{"formula": "SnUBr6", "sg": "P-1", "xc": "r²SCAN+rVV10", "NN U–Br separation [Å]": 2.77, "NN Sn–Br separation [Å]": 2.92}